Computed values

At the AM05 level, Al2As3GaInSb in Cm (remark: doubtful: the gap is so narrow that the bands may be inverted) shows a hole mass (harmonic mean over directions) of 0.081 m_e. At the r2SCAN level, HfO3Zn in R3c shows a hole mass (harmonic mean over directions) of 2.720 m_e, a shear modulus (Hill average) of 83.21 GPa, a Young's modulus (Hill average) of 216.9 GPa, an elastic constant C11 of 315.5 GPa and an elastic constant C12 of 146.7 GPa.